Task: estimate the r2SCAN meta-GGA result for the 12 O atoms (those within 4 Å of the defect) at interstitial H (charge -1; as H on metal; nearest metals In at 1.7 Å, Zn at 2.3 Å, Ga at 3.0 Å, In at 3.4 Å and In at 3.4 Å) in amorphous phase of In-Ga-Zn-O with 2:1:1 cation stoichiometry (remark: not checked against measurements; a learned potential made the glass; usually not the lowest form at this charge; without the cell's charged background, about 0.2 eV higher per unit of positive charge).
Answer: mean initial-state chemical shift in O 1s binding energy with respect to the same sites in the defect-free host -0.21 eV

Q: What does r2SCAN ΔSCF on r2SCAN+rVV10 geometries give for a surface Ru atom (bonded to 6 Al and 4 Ru, and to N and Ta of the adsorbate; 0.3 Å above the adsorbate-free surface's top heavy atom; one of 2 alike) beside reacted Ta(NMe2)5 (split into C8H24N4Ta (on Al and Ru), C2H5N (on Al and Ru) and H (on Ru)) on bare RuAl(110) (coverage 1.00 per nm²) (remark: its lab check passed, but had no case like this; other products may be lower)?
A: The E_B(Ru 3d5/2) − E_B(substrate Ru 3d5/2) is 0.50 eV, the Ru 3d5/2 CLS in the initial-state approximation, relative to the substrate peak is 0.48 eV and the final-state (screening) contribution to the Ru 3d5/2 binding energy shift from the substrate line is 0.02 eV.

Q: What does LAK on r2SCAN geometries give for a Zn atom (bonded to 4 O; 3.13 Å from the defect) at an O vacancy (charge +2; the missing O was bonded to 2 In and 1 Ga; nearest metals Ga at 1.7 Å, In at 2.5 Å, In at 2.7 Å, Zn at 3.1 Å and In at 3.4 Å) in InGaZnO4 (amorphous, low density, 4.75 g/cm³) (remark: such values missed their lab check; a learned potential made the glass)?
A: The electric quadrupole interaction constant C_Q(⁶⁷Zn) is 22.5 MHz.

Task: estimate the r2SCAN+rVV10 result for the reaction Hf(NMe2)3* → Hf(NMe2)2* + NMe2* (further dissociation; following Hf(NMe2)4 → Hf(NMe2)3* + NMe2*; the grafted Hf is bonded to three O of the surface) on adsorbate-free monoclinic ZrO2(-111) (cell cross-section 1.33 nm² parallel to the surface) (remark: not checked against measurements).
Answer: energy barrier 1.50 eV and reverse activation energy 0.24 eV

Task: estimate the r2SCAN+rVV10 result for the reaction Si-Si + HF → Si-F + H-Si of one molecule with one Si-Si bond in amorphous SiO_x network with stoichiometry x = 1.75 (represented by Si40O70) (at one 2.29 Å bond picked for a low transition state, with the attacked Si bonded to 3 O and 1 Si, and the leaving Si to 3 O and 1 Si at angles of 100°, 109° and 120° to the bond, with the molecule beside it, before it reacts) (remark: the glass is a bond-switching model).
Answer: Si···Si separation between the attacked centre and the departing atom 2.29 Å, Si–F distance (attacked atom to the molecule's F) 2.53 Å, distance d(F–H) between the molecule's F and the H being transferred 0.96 Å and internuclear distance r from the migrating H to the leaving-group Si 2.44 Å

Q: What does HSE06 on r2SCAN geometries give for an O atom (neighbours Ga at 1.83 Å (which has 3 O), Ga at 1.88 Å (5 O), Ga at 1.98 Å (5 O); 2.91 Å from the defect) at an O vacancy (charge +1; the missing O was bonded to 3 Ga; nearest metals Ga at 1.9 Å, Ga at 2.3 Å, Ga at 2.5 Å, Ga at 2.7 Å and Ga at 2.9 Å) in am-Ga2O3 (remark: not checked against measurements; a learned potential made the glass; the structure isn't a minimum in HSE06; this form is never the stable one in HSE06)?
A: The one-third of the trace of the ¹⁷O hyperfine tensor is -39.4 MHz, the ¹⁷O hyperfine tensor eigenvalue closest to zero is -26.5 MHz, the intermediate-magnitude principal value of the ¹⁷O hyperfine tensor is -26.8 MHz and the principal value of A(¹⁷O) with the largest magnitude is -64.9 MHz.

Task: estimate the B2GP-PLYP-D3(BJ)//ωB97X-D3(BJ) result for the gas-phase ion-pair formation e⁻ + FeCpEt(CO) → FeCpEt⁻ + CO⁺ + e⁻ (remark: not checked against measurements; the double hybrid and the other functionals disagree; a ground state's spin is unsure; spin-contaminated; an electronic state is unsure).
Answer: thermochemical threshold E_th(0 K) 15.67 eV

Q: What does ωB97M-V//r2SCAN+rVV10 give for the reaction Al* + 3 F* + Sn(acac)2(g) → Al vacancy + AlF2(acac)(g) + SnF(acac)(g) at a top Al atom (originally bonded to 2 O and 2 F) on a-Al2O3 with 7.2 F/nm² (simulation cell with a 1.11 nm² cross-section parallel to the surface) (remark: r2SCAN+rVV10 missed its lab check on which materials etch; one patch of a glass that a learned potential made; the surface is metastable, as it has a lower form)?
A: The overall reaction energy, normalized per atom removed is 1.80 eV.

Q: What does DFT (PBEsol) give for amorphous Rh80C20 (melt-quenched) (remark: some light atoms bonded to each other; not fully relaxed; a learned potential made the glass)?
A: The typical distance from each C atom to its closest C neighbor is 3.16 Å, the typical d(C–nearest Rh) is 1.96 Å and the typical distance from each Rh atom to its closest Rh neighbor is 2.59 Å.

Task: estimate the r2SCAN + Boltzmann transport with a constant mean free path result for cubic perovskite CsHgCl3 (r2SCAN-relaxed structure) (remark: this method missed its lab check; without dispersion, so weakly bound layers or chains may lie too far apart; its Fermi surface is small, so slight doping could change this greatly; it has a gap, or nearly one, in some functional, so may be no metal; may not be converged; the bands' parts of the mean Hall coefficient nearly cancel, so unequal scattering could change even its sign).
Answer: weak-field ordinary Hall coefficient at 295 K -21.1 ×10⁻¹⁰ m³/C

Q: What does B2GP-PLYP-D3(BJ)//ωB97X-D3(BJ) give for the gas-phase ion-pair formation e⁻ + Si(iPr)F3 → Si(iPr)F2⁺ + F⁻ + e⁻ (remark: not checked against measurements)?
A: The thermochemical threshold E_th(0 K) is 10.98 eV.

Task: estimate the LAK + Boltzmann transport with a constant mean free path result for tetragonal BaNi2As2 (No. 139) (r2SCAN-relaxed structure) (remark: not checked against measurements).
Answer: three-axis average of the transverse orbital MR at a field-mean free path product of 100 T nm 1.1 %, three-axis average of the transverse orbital MR at a field-mean free path product of 1000 T nm 36 %, longitudinal orbital magnetoresistance Δρ/ρ at Bℓ = 100 T nm, averaged over three axes 0.26 % and longitudinal orbital magnetoresistance Δρ/ρ at Bℓ = 1000 T nm, averaged over three axes 9.7 %